Calculated properties

Crystal; Space group; Functional; Remark; MgLa2SiO6–MgIn2SiO6 mixing energy (I4/m endmembers as reference) [meV per atom]
MgLaInSiO6; I-4; MACE-MPA-0 (machine-learned potential); doubtful: the cell and its end members may not have kept one structure; 14.46